First-principles data

At the rVV10 level, a nanosheet of TeSe2 (space group C2) (5L) shows an ionization potential of 5.15 eV.
According to r2SCAN+D3(BJ)-ATM, a neutral vacant Ir site in La4IrSe2S (space group P2/m) (supercell of 32 atoms) has a density of states within about 0.4 eV of the Fermi level of 0.672 states/eV per atom.
At the PET-OMat-S+D3(BJ) (machine-learned potential) level, Cd5S3SeTe (space group Imm2) shows a volume of 27.6 Å³/atom.
At the r2SCAN+D3(BJ) level, a neutral S vacancy (site 3 of 6) in HfZrPtS6 (space group P3m1) (36-atom cell, from the pure elements) shows a formation energy of 4.12 eV.